DFT results

PbSiC2(11-20) surface (space group No. 186), 5.1 Å slab | DFT-PBE | surface energy σ 0.78 J/m^2